Calculated properties

According to DFT-r2SCAN, the neutral molybdenum self-interstitial (Mo_i) in monoclinic Ti7MoCN3 in Cm (supercell size: 36 atoms) has a DOS within ~0.4 eV of E_F of 0.507 states/eV per atom.
At the DFT-PBEsol level, Sc3Ni8Sn in Cm shows a DOS within ~0.4 eV of E_F of 0.870 states/eV per atom.
At the DFT-HSE06 level, monoclinic ScTa5Nb10C8 in Pm (closely spaced impurity pair) shows a DOS within ~0.4 eV of E_F of 0.297 states/eV per atom.
At the HISS level, Rh substituting for Ir in IrPt in P4/nmm (1 in 16) shows a DOS within ~0.4 eV of E_F of 0.702 states/eV per atom.
At the TM level, a neutral vacant iridium site (Va_Ir) in tetragonal UIrGa5 in P4/mmm (supercell size: 28 atoms) (remark: doubtful: the cells may be in different spin or electronic states, so their differences needn't come from the stated change) shows a DOS within ~0.4 eV of E_F of 0.793 states/eV per atom and a total spin moment per cell of 4.862 μ_B.
At the r²SCAN+SOC level, BaAuP in P63/mmc shows a DOS within ~0.4 eV of E_F of 0.126 states/eV per atom.
According to DFT-r2SCAN, tetragonal Pt12PdIn3 in P4/mmm has a DOS within ~0.4 eV of E_F of 0.789 states/eV per atom.
At the r²SCAN+SOC level, neutral tantalum on the iridium site (Ta_Ir) (next to 10 Ir and 2 Ta) in cubic TaIr7 in Fm-3m (supercell size: 32 atoms) shows a DOS within ~0.4 eV of E_F of 0.716 states/eV per atom.
According to DFT-PBEsol, P substituting for N (site 2 of 3) in Nb3CN2 in P-6m2 (1 in 16) has a DOS within ~0.4 eV of E_F of 0.413 states/eV per atom.
According to MS0, trigonal YSb4Te7 in P-3m1 has a DOS within ~0.4 eV of E_F of 0.377 states/eV per atom.
According to HSE12s, neutral molybdenum on the tungsten site (Mo_W) (site 3 of 3) in monoclinic W4Mo2C3 in Cm (supercell size: 27 atoms) has a DOS within ~0.4 eV of E_F of 0.482 states/eV per atom.
At the HISS level, neutral interstitial boron (B_i) in orthorhombic RuRhAl12 in Amm2 (supercell size: 28 atoms) shows a DOS within ~0.4 eV of E_F of 0.241 states/eV per atom.
According to rev-vdW-DF2, palladium-site copper (Cu_Pd) in orthorhombic LaPd2Ge in Pnma (substitution level 1/16) has a DOS within ~0.4 eV of E_F of 0.433 states/eV per atom.
According to SOGGA, BaAuIn2Si in Fmm2 has a DOS within ~0.4 eV of E_F of 0.370 states/eV per atom.
According to r²SCAN+SOC, tantalum-site molybdenum (Mo_Ta) in hexagonal Ti5Ta in P-62m (substitution level 1/6) has a DOS within ~0.4 eV of E_F of 1.322 states/eV per atom.
At the LAK level, neutral molybdenum on the rhodium site (Mo_Rh) in cubic Zr2MoRh in Fm-3m (supercell size: 32 atoms) (remark: doubtful) shows a DOS within ~0.4 eV of E_F of 0.808 states/eV per atom.
According to DFT-r2SCAN, iron-site copper (Cu_Fe) in rhombohedral Fe3Se4 in R-3 (substitution level 1/12) has a DOS within ~0.4 eV of E_F of 0.572 states/eV per atom, a spin polarisation in the vicinity of the Fermi level of -5.41 %, a total spin moment per cell of 29.25 μ_B and a maximum local spin moment of 2.875 μ_B.
According to rVV10, trigonal ZrPt3Se5Te3 in P3m1 has a DOS within ~0.4 eV of E_F of 0.388 states/eV per atom.
At the v2-sregTM level, a neutral vacant silver site (Va_Ag) in orthorhombic AgAl in Pmmn (supercell size: 32 atoms) shows a DOS within ~0.4 eV of E_F of 0.270 states/eV per atom.
According to r²SCAN+SOC, Ti substituting for Sc (site 2 of 3) in Sc5Ir3 in P-1 (1 in 20) has a DOS within ~0.4 eV of E_F of 0.684 states/eV per atom.
According to r²SCAN+SOC, neutral yttrium on the platinum site (Y_Pt) in tetragonal Y2Pt2Bi in P4/mbm (supercell size: 30 atoms) (remark: doubtful) has a DOS within ~0.4 eV of E_F of 0.449 states/eV per atom.
At the DFT-PBEsol level, a neutral vacant gold site (Va_Au) (site 1 of 2) in tetragonal PtAu2Zn in I-4m2 (supercell size: 32 atoms) shows a DOS within ~0.4 eV of E_F of 0.288 states/eV per atom.
At the DFT-r2SCAN level, nickel-site aluminum (Al_Ni) (site 5 of 5) in trigonal Co3Ni5Cu2 in P3m1 (with 20% aluminum) shows a DOS within ~0.4 eV of E_F of 0.844 states/eV per atom, a spin polarisation in the vicinity of the Fermi level of -64.03 % and a maximum local spin moment of 2.022 μ_B.
At the DFT-r2SCAN level, a neutral Pt vacancy (next to 10 Pt and 2 Rh) in Rh2Pt7 in P-31m (27-atom cell) shows a DOS within ~0.4 eV of E_F of 1.432 states/eV per atom.
According to DFT-HSE06, tetragonal Sc7TaAg4Zn4 in I4/mmm (closely spaced impurity pair) has a DOS within ~0.4 eV of E_F of 0.557 states/eV per atom.
According to HISS, Al substituting for Ni in CoNi2Sn4 in R-3m (12.5% Al) has a DOS within ~0.4 eV of E_F of 0.317 states/eV per atom.
According to DFT-PBEsol, a neutral vacant ruthenium site (Va_Ru) in tetragonal Zr2RuPd in P4/mmm (supercell size: 32 atoms) has a DOS within ~0.4 eV of E_F of 0.862 states/eV per atom.
At the rMS-RPBEl level, a neutral Ti vacancy in Ti6NO in R-3 (32-atom cell) shows a DOS within ~0.4 eV of E_F of 0.761 states/eV per atom.
According to HSE12, cubic Rb2LiCdF6 in Fm-3m has a DOS within ~0.4 eV of E_F of 0.412 states/eV per atom.
At the TASK level, a neutral vacant indium site (Va_In) in cubic Rh7In in Fm-3m (supercell size: 32 atoms) shows a DOS within ~0.4 eV of E_F of 1.074 states/eV per atom.
At the DFT-r2SCAN level, Nb substituting for Sb in famatinite Cu3SbS4 in I-42m (1 in 4) (remark: doubtful: the average over energy may be far from the value at the Fermi level itself, and can even change the other way) shows a DOS within ~0.4 eV of E_F of 0.241 states/eV per atom.
According to DFT-PBEsol, iridium-site ruthenium (Ru_Ir) in tetragonal Ba2IrBiN in P4/mmm (substitution level 1/6) has a DOS within ~0.4 eV of E_F of 0.465 states/eV per atom.